Simulation summary

crystal, symmetry, system, method, remark, "E − E(P-6m2 order, 0% unlike pairs) [meV atom⁻¹]"
K2AgAuS2, Pmmn, -, HSE06, doubtful: it includes the strain energy of another functional's geometry, -1.229
WMoS4, P-6m2, P-6m2 order with 50% unlike pairs, GFN1-xTB (tight binding), doubtful: it relaxed to a cell whose proportions differ from the given one's by over 8%, 3.054
Cs2AgAuS2, Ama2, -, HISS+SOC, doubtful: it includes the strain energy of another functional's geometry, -1.661